| crystal | symmetry | system | theory | result |
|---|---|---|---|---|
| monoclinic V₂Ga₂O₇ | No. 12 | (010) face, 4.3 Å slab | HISS | maximum site-projected spin moment 0.820 μ_B |
| In2AlSb3 | P1 | Mg substituting for Al, 1 in 6 | GGA-PBEsol | substitution energy E_sub -0.6 eV |
| Fe2Co3Ga | P-3m1 | (10-10) surface, 10.3 Å film | r²SCAN+rVV10 | E_vac − E_F 4.4 eV |
| hexagonal GeC | No. 187 | (11-20) face, 8.0 Å slab | r²SCAN | surface energy 2.0 J/m2 |